First-principles data

When NiOsO4 [Cmmm, #65] (face: (3 1 1)) is calculated with a learned potential, on slabs that it relaxed and DFT didn't, the mean surface energy of the equilibrium shape, from slabs that a learned potential relaxed and DFT didn't is 1.20 J/m², the share of the equilibrium shape on its main form of face, from slabs that a learned potential relaxed and DFT didn't is 41 %, the flatness of the equilibrium shape, from slabs that a learned potential relaxed and DFT didn't is 1.04, the elongation of the equilibrium shape, from slabs that a learned potential relaxed and DFT didn't is 1.29, the sphericity of the equilibrium shape, from slabs that a learned potential relaxed and DFT didn't is 0.90 and the share of the equilibrium shape on {311}, from slabs that a learned potential relaxed and DFT didn't is 41 %.

We ran a learned potential, on slabs that it relaxed and DFT didn't on Sr3GaP3 [Cmce, #64] (face: (2 0 1)) and found that its mean surface energy of the equilibrium shape, from slabs that a learned potential relaxed and DFT didn't is 0.66 J/m², its share of the equilibrium shape on its main form of face, from slabs that a learned potential relaxed and DFT didn't is 35 %, its flatness of the equilibrium shape, from slabs that a learned potential relaxed and DFT didn't is 1.04, its elongation of the equilibrium shape, from slabs that a learned potential relaxed and DFT didn't is 1.22, its sphericity of the equilibrium shape, from slabs that a learned potential relaxed and DFT didn't is 0.856 and its share of the equilibrium shape on {201}, from slabs that a learned potential relaxed and DFT didn't is 0.00 %.

When AlB2-type CaGa2 (face: (0 0 1)) is calculated with a learned potential, on slabs that it relaxed and DFT didn't, the mean surface energy of the equilibrium shape, from slabs that a learned potential relaxed and DFT didn't is 0.81 J/m², the share of the equilibrium shape on its main form of face, from slabs that a learned potential relaxed and DFT didn't is 96 %, the flatness of the equilibrium shape, from slabs that a learned potential relaxed and DFT didn't is 1.11, the elongation of the equilibrium shape, from slabs that a learned potential relaxed and DFT didn't is 1, the sphericity of the equilibrium shape, from slabs that a learned potential relaxed and DFT didn't is 0.90 and the share of the equilibrium shape on {001}, from slabs that a learned potential relaxed and DFT didn't is 2.7 %.

We ran a learned potential, on slabs that it relaxed and DFT didn't on hafnium indium carbide MAX phase and found that its mean surface energy of the equilibrium shape, from slabs that a learned potential relaxed and DFT didn't is 2.18 J/m², its share of the equilibrium shape on its main form of face, from slabs that a learned potential relaxed and DFT didn't is 42 %, its flatness of the equilibrium shape, from slabs that a learned potential relaxed and DFT didn't is 1, its elongation of the equilibrium shape, from slabs that a learned potential relaxed and DFT didn't is 1.01 and its sphericity of the equilibrium shape, from slabs that a learned potential relaxed and DFT didn't is 0.93.

When stannite copper cadmium germanium selenide [I-42m, #121] is calculated with a learned potential, on slabs that it relaxed and DFT didn't, the mean surface energy of the equilibrium shape, from slabs that a learned potential relaxed and DFT didn't is 0.56 J/m², the share of the equilibrium shape on its main form of face, from slabs that a learned potential relaxed and DFT didn't is 36 %, the flatness of the equilibrium shape, from slabs that a learned potential relaxed and DFT didn't is 1.521, the elongation of the equilibrium shape, from slabs that a learned potential relaxed and DFT didn't is 1 and the sphericity of the equilibrium shape, from slabs that a learned potential relaxed and DFT didn't is 0.92.

We ran a learned potential, on slabs that it relaxed and DFT didn't on ScTiSn [P4/nmm, #129] and found that its mean surface energy of the equilibrium shape, from slabs that a learned potential relaxed and DFT didn't is 1.39 J/m², its share of the equilibrium shape on its main form of face, from slabs that a learned potential relaxed and DFT didn't is 42 %, its flatness of the equilibrium shape, from slabs that a learned potential relaxed and DFT didn't is 1.495, its elongation of the equilibrium shape, from slabs that a learned potential relaxed and DFT didn't is 1 and its sphericity of the equilibrium shape, from slabs that a learned potential relaxed and DFT didn't is 0.89.

We ran a learned potential, on slabs that it relaxed and DFT didn't on Sr2MnAs2 [Cmc21] (face: (0 1 0)) and found that its mean surface energy of the equilibrium shape, from slabs that a learned potential relaxed and DFT didn't is 0.85 J/m², its share of the equilibrium shape on its main form of face, from slabs that a learned potential relaxed and DFT didn't is 31 %, its flatness of the equilibrium shape, from slabs that a learned potential relaxed and DFT didn't is 1.037, its elongation of the equilibrium shape, from slabs that a learned potential relaxed and DFT didn't is 1.02, its sphericity of the equilibrium shape, from slabs that a learned potential relaxed and DFT didn't is 0.95 and its share of the equilibrium shape on {010}, from slabs that a learned potential relaxed and DFT didn't is 5 %.

When ZrB12 (zirconium dodecaboride) [Fm-3m, #225] (face: (1 0 0)) is calculated with a learned potential, on slabs that it relaxed and DFT didn't, the mean surface energy of the equilibrium shape, from slabs that a learned potential relaxed and DFT didn't is 3.14 J/m², the share of the equilibrium shape on its main form of face, from slabs that a learned potential relaxed and DFT didn't is 43 %, the flatness of the equilibrium shape, from slabs that a learned potential relaxed and DFT didn't is 1, the elongation of the equilibrium shape, from slabs that a learned potential relaxed and DFT didn't is 1, the sphericity of the equilibrium shape, from slabs that a learned potential relaxed and DFT didn't is 0.97 and the share of the equilibrium shape on {100}, from slabs that a learned potential relaxed and DFT didn't is 25.1 %.